{"formula": "Hf3ZrS7Te", "sg": "Pm", "case": "neutral S interstitial, 24-atom cell", "xc": "LDA", "electronic DOS in a window of about ±0.4 eV centered on the Fermi energy [states/eV per atom]": 0.148}